Q: What does r²SCAN+rVV10 give for V$_{2}$CAs$_{2}$ in R$\bar{3}$m, No. 166?
A: The average volume per atom is 14.8 Å³/atom.